HSE06 on r2SCAN geometries run on amorphous InGaO_x (In/Ga = 1/5), O atom (bonded to 3 Ga; 2.67 Å from the defect) at an O vacancy holding one H (charge +1; as H on metal; the missing O was bonded to 3 Ga; nearest metals Ga at 1.5 Å, Ga at 1.9 Å, Ga at 3.4 Å, Ga at 3.6 Å and Ga at 3.6 Å) (remark: such values missed their lab check; a learned potential made the glass; includes a lasting rearrangement of the glass) finished: ¹⁷O quadrupole coupling constant (C_Q) = 5.32 MHz
r2SCAN with HSE06 band edges + a hydrogenic model with r2SCAN's band mass run on luzonite Ga0.75Al0.25As, C_As defect, an ordered alloy (remark: this method missed its lab check) finished: (0/−1) CTL above the VBM = 0.04 eV, (0/−1) CTL below the CBM = 1.63 eV
r2SCAN+rVV10 run on (0001) face of beta-Si3N4 carrying 6.0 OH sites and 6.0 NH sites per nm², gain peak (mostly the O-H stretch of OH bonded to Si) in the infrared difference spectrum (after less before, reacting groups only, field normal to the surface, 20 cm-1 line width) of the step O-H* + HfCl4 → O-HfCl3* + HCl, 1.5 nm² cell (remark: not checked against measurements; the product may have lower forms) finished: integrated absorption intensity A gained per cell, as for one IR line of equal height = 37 km/mol
r2SCAN ΔSCF on r2SCAN+rVV10 geometries run on adsorbate-free Cu(100), F atom (bonded to 2 Cu of the surface; F-surface Cu 2.01 Å) of reacted SF6 (split into F3S (with no bond to the surface) and 3 × F (on Cu)), coverage 0.99 per nm² (remark: its lab check passed, but had no case like this; other products may be lower) finished: binding energy of the F 1s photoemission line (zero at the Fermi level, calibrated using one measured line) = 683.03 eV
PBEsol ΔSCF on r2SCAN+rVV10 geometries run on AlN(0001) with OH (θ = 3/4) and H2O (θ = 1/4) coadsorbed on separate top-layer Al atoms, Zr atom (bonded to 4 Cl, and to 3 O of the surface) of intact adsorbed ZrCl4, coverage 1.00 per nm² (remark: not checked against measurements; the slab has an unscreened polarization field; the surface is metastable, as it has a lower form; partly dissociated, with a bond stretched by over 18%; a bond of the surface opens; less sure for a transition metal in a compound) finished: Zr 3d5/2 binding energy shift relative to Zr bonded to 4 Cl in gas-phase ZrCl4 = -2.24 eV
HSE06 on r2SCAN geometries run on germanium (Fd-3m, no. 227), Au on Ge's site at the 30° Shockley partial, Burgers vector 1/6⟨112⟩, line along ⟨110⟩, glide plane (111), core structure: glide set, with its core atoms paired along the line, one defect per 16.1 Å of line (remark: not checked against measurements; an electronic state is unsure) finished: most stable charge state at the dislocation core with the Fermi level at mid-gap = -1 e, equilibrium charge state q in the bulk for EF = E_VBM + Eg/2 = -1 e, bulk defect level (+1/0) above Ev = 0.11 eV, bulk defect level (0/-1) above Ev = 0.22 eV, bulk defect level (-1/-2) above Ev = 0.61 eV, bulk defect level (-2/-3) above Ev = 0.77 eV
GGA-PBEsol run on cobalt metal (P63/mmc, no. 194), free-standing 1.19 nm diameter [10-10] nanowire, 46 atoms per repeat (remark: this method missed its lab check on elements' work functions) finished: work function = 4.52 eV
harmonic transition-state theory on rev-vdW-DF2 run on reaction Al(CH3CH(CH2)CH3)3I* + ZrI3* → Al(CH3CH(CH2)CH3)2I* + Zr(CH3CH(CH2)CH3)I3* on Al-terminated D023-ZrAl3(110) (remark: this method missed its lab check on barriers; an adsorbate has partly split) finished: log10 of the forward rate constant in s⁻¹ at 200 °C, per site at unit coverages = -1.1, log10 of the forward rate constant in s⁻¹ at 300 °C, per site at unit coverages = 1.0, log10 of the forward rate constant in s⁻¹ at 400 °C, per site at unit coverages = 2.5
r²SCAN run on W (Im-3m), C-O pair (interstitial C and interstitial O), 108-site supercell, 2.95 Å apart, sharing 1 host neighbour, C beside 6 W, O beside 4 W finished: excess relaxation volume of the pair over the two separated defects combined = -0.9 Å³, maximum displacement d_max of the host atoms = 0.41 angstrom, q_Bader(C) = -1.64 e, closest C-W contact = 1.96 angstrom, q_Bader(O) = -1.29 e, closest O-W contact = 1.95 angstrom
RPBE on r2SCAN geometries run on Mo3Al (Pm-3n), Zn on Al's site (remark: not checked against measurements) finished: dissolution energy of Zn with elemental bulk Zn and Al as reference states = 0.98 eV
r2SCAN+rVV10 run on a rearranged form of bare monoclinic ZrO2(001), after replacing 2.8 O per nm² by 2 Br each, 1.07 nm² cell (remark: a rebuilt layer, which a real surface needn't reach) finished: number of broken back bonds per cell = 4
r2SCAN-D4//ωB97X-D3(BJ) run on gas-phase dissociative electron attachment e⁻ + VEt3(OH) → VEt2(OH) + C2H5⁻ (remark: not checked against measurements) finished: minimum energy thermochemically required for the reaction at 0 K = 2.49 eV
RPBE//rev-vdW-DF2 run on reaction CoCp(CO)2* → Co(CO)2* + (Cp)* on Si-terminated CoSi2(111) precovered with 5.4 CH3 per nm², 1.49 nm² cell (remark: the surface itself rearranges; DFT didn't follow the whole path) finished: transition-state energy relative to the gas-phase reactant = 1.01 eV
r²SCAN run on amorphous InZnO_x (In/Zn = 2/1), In atom (bonded to 5 O at 2.05 to 2.27 Å), defect-free, quenched sample 3 (remark: such values missed their lab check, which had only other elements; a learned potential made the glass) finished: ¹¹⁵In quadrupolar coupling constant C_Q = -211 MHz, quadrupolar asymmetry = 0.70
CCSD(T)//ωB97X-D3(BJ) run on gaseous ZnMe2(OMe2), name: (dimethyl ether)dimethylzinc (remark: not checked against measurements) finished: vertical IE = 8.83 eV, AIE = 7.95 eV
B2GP-PLYP-D3(BJ)//ωB97X-D3(BJ) run on gas-phase dissociative ionization e⁻ + Zr(NMe2)2 → Zr(NMe2) + NMe2⁺ (rearranged) + 2 e⁻ (remark: not checked against measurements; a ground state's spin is unsure) finished: minimum energy thermochemically required for the reaction at 0 K = 9.59 eV
RPBE//rev-vdW-DF2 run on CH3I* on Si-terminated HfSi(210) (cell axes b < c < a) (remark: the same calculation in rev-vdW-DF2 missed its lab check on binding energies) finished: adsorption free energy in the harmonic approximation at 200 °C and 10 Pa = 0.72 eV, adsorption free energy in the harmonic approximation at 300 °C and 10 Pa = 0.94 eV, adsorption free energy in the harmonic approximation at 400 °C and 10 Pa = 1.16 eV
GGA-PBEsol run on perovskite BaTiO3 with 2 Ca for Ba and 2 Hf for Ti in 8 formula units, one quasi-random cell, stress-free, space group Cm, pseudocubic axes a ≤ b ≤ c, single domain at 0 K and fixed strain (remark: the same calculation in r2SCAN+rVV10 missed its lab check; the field probably drives it into or near another form; the cell is polar, so this may be a frozen ferroelectric's response; its symmetry isn't settled) finished: b-axis relative permittivity between −1 and +1 MV/cm = 140, induced polarization along b at 1 MV/cm (stiffer sense) = 4.87 μC/cm2, energy storage density at 1 MV/cm along b, in the stiffer direction = 2.31 J/cm³, induced polarization ΔP at E = 1 MV/cm in the more polarizable sense of b = 19.83 μC/cm2, charged energy density for a b-axis field of 1 MV/cm with the dielectrically softer polarity = 10.32 J/cm³
HSE run on interstitial hydrogen near the SiO2-on-Si0.75Ge0.25(110) interface, Si0.75Ge0.25 strained to Si, 4.3 Å into the amorphous SiO2 from interface 1, bonded to 1 Si at charge +1, bonded to 1 Si at charge -1 (remark: one site in one model; one charge is only metastable; its rebonding leaves an atom further out short of a bond; this method missed its lab check; includes rebonding) finished: ΔQ = (Σ mi ΔR_i²)^½ between charge states +1 and 0 = 6.2 amu^½ Å
PBE0-D3(BJ)/SMD//B3LYP-D4 run on Sc-N bond breaking by F⁻(aq) in ScN modeled as a ScF2(H2O)-NHSc(OH)2(H2O) cluster, 3 further explicit waters, etchant at 1 mol/L, a path on which the metal first binds the new group (remark: this method missed its lab check; the metal has fewer neighbors than in many solids, so may react far more easily than its film; the metal may hold too few waters; ωB97M-V's barriers on metals are below measured ones; forms with a further bridge, which can be much lower, were left out) finished: Gibbs energy of activation at 25 °C taken as the largest increase from the reactants or any preceding minimum = 52.0 kJ mol⁻¹, decadic logarithm of the Eyring–Polanyi rate per bond in s⁻¹ at 25 °C with etchant at 1 mol dm⁻³ = 3.7
LDA run on superlattice of alternating (100) layers of anatase TiO2 and SiO2, 3 and 1 cation planes in turn, stress-free, space group Pmma, the ideal anatase cell's axes, single domain at 0 K and fixed strain (remark: the same calculation in r2SCAN+rVV10 missed its lab check) finished: effective dielectric permittivity across the layers for a field swing of ±1 MV/cm = 29.4, induced polarization P_ind (1 MV/cm, E ⊥ layers) = 2.51 μC/cm2, energy stored per unit volume at 1 MV/cm along the layer normal = 1.25 J/cm³
optB88-vdW//rev-vdW-DF2 run on WO2Cl2(ads) → WOCl2(ads) + O(ads) on Si-terminated tetragonal WSi2(112), N(CH3)2-precovered at 4.0 nm⁻², 1.24 nm² cell (remark: the same calculation in rev-vdW-DF2 missed its lab check on clean surfaces' barriers; the surface itself rearranges; the layer rearranges into a higher form than its reference, and a lower one may exist; any barrier to entering the layer is left out) finished: transition-state energy relative to the gas-phase reactant = -0.75 eV
HSE run on V_O with added N near the a-HfO2/a-SiO2 interface, 0.8 Å into the amorphous SiO2 from interface 1 (remark: one site in one model) finished: total spin moment in charge state 0 = 1 μ_B, d_min of the N atom (bond to Si, q = 0) = 1.736 angstrom, IAO atomic charge of N for the defect in charge state 0 = -0.75 e, largest atomic Hirshfeld spin population, on N, charge state 0 = 0.72 μ_B
r2SCAN on HSE06 geometries run on rutile titanium(IV) oxide (P42/mnm, no. 136), Co_Ti defect, charge +2, spin 3/2, about Cs symmetry, nucleus: O with 3 Ti at 1.93 to 2.01 Å, 2.78 Å from the atom with the most spin (remark: a lower, rearranged state exists) finished: ¹⁷O quadrupolar coupling constant CQ = 1.46 MHz, atomic spin population (Voronoi partitioning) = 0.048 electrons
r²SCAN run on amorphous In-Ga-Zn-O (In:Ga:Zn = 10:1:1), O atom (bonded to 4 In; 3.44 Å from the defect) at an O vacancy (charge 0; the missing O was bonded to 2 In and 1 Ga; nearest metals In at 1.7 Å, Ga at 1.8 Å, In at 2.6 Å, Zn at 3.7 Å and Ga at 3.8 Å) (remark: not checked against measurements; a learned potential made the glass; with the core hole its sign may differ) finished: initial-state O 1s binding energy relative to the average for oxygen in the defect-free film = 0.70 eV, O 1s binding energy shift in the initial-state approximation, relative to the same atom without the defect = 0.06 eV
DD-PBE0 on HSE06 geometries run on C (Fd-3m), Li on C's site, charge +1, spin 1, about C3v symmetry, nucleus: C with 4 C at 1.52 to 1.56 Å and 1 Li at 2.06 Å, 1.52 Å from the atom with the most spin, mean of 3 alike (remark: may be spin-contaminated) finished: ¹³C Fermi contact term a = -6.27 MHz, axial component b of the carbon-13 hyperfine tensor (A∥ = a + 2b) = 1.35 MHz, atomic spin population (Voronoi partitioning) = 0.008 electrons
r²SCAN run on Hf0.5Zr0.5O2 in the polar orthorhombic Pca2_1 structure with La replacing 12.5% and Ti replacing 6.25% of the cations, charge-balanced by vacancies on 3.12% of the O sites, stress-free, one quasi-random Hf13Zr13La4Ti2O62 cell, single domain, axis 1 the long one and 3 along the polarization as counted from fluorite (remark: not checked against measurements; functionals disagree widely) finished: d33 = -0.3 pm/V, film piezoelectric modulus d33,f under substrate clamping, along c = -0.90 pm/V
GGA-PBEsol run on otherwise hydrogen-passivated Si0.75Ge0.25(001)-2×1 surface, band of the antisymmetric deformation of SiH3 bonded to Si (4 modes per cell) at the reacting site after the step Si2H6(g) → SiH3* + SiH3* (at the two atoms of one dimer (bare Si and bare Si)), 2.4 nm² cell (remark: the product may have lower forms) finished: intensity-weighted average harmonic wavenumber = 886 cm⁻¹
PBE0-D3(BJ) on r2SCAN+rVV10 geometries run on organosilica glass (SiCOH) with Si:CH3 = 3:1 (model composition Si30C10O55H30), reaction Si-O + H2S → Si-SH + H-O of one molecule with one Si-O bond, at one 1.62 Å bond picked as typical, with the attacked Si bonded to 4 O, and the leaving O to 2 Si at an angle of 137° to the bond (remark: not checked against measurements; the glass is a bond-switching model) finished: E(pre-reaction complex) − E(empty glass) − E(free molecule) = -0.08 eV
r2SCAN+rVV10 run on amorphous phase of La2O3, reaction La-O + NH3 → La-NH2 + H-O of one molecule with one La-O bond, at one 2.46 Å bond picked as typical, with the attacked La bonded to 7 O, and the leaving O to 4 La at angles of 104°, 106° and 135° to the bond (remark: not checked against measurements; a learned potential made the glass; other bonds change too; the search is unsure in glasses with a metal; includes a lasting rearrangement of the glass) finished: E(pre-reaction complex) − E(empty glass) − E(free molecule) = -0.45 eV
r2SCAN on r2SCAN+rVV10 geometries run on t-ZrO2 (101) slab in vacuum (P42/nmc, 6 cation layers), indexed on a 3.6 × 3.6 × 5.2 Å cell, bare, doped with 1 Ce for Zr per 45 Å² cell, dopants in the second cation layer (remark: the same calculation in r2SCAN+rVV10 missed its lab check) finished: E(Ce at site) − E(Ce at mid-film), negative if favorable = -0.038 eV per Ce
optB88-vdW//rev-vdW-DF2 run on reaction Si2H6* → 2 SiH3* on Ni-terminated δ-Ni2Si(100) (axes b < a < c) precovered with 13.4 Si per nm², 1.05 nm² cell (remark: the same calculation in rev-vdW-DF2 missed its lab check on clean surfaces' barriers; the surface itself rearranges) finished: transition-state energy relative to the separately adsorbed products = 2.64 eV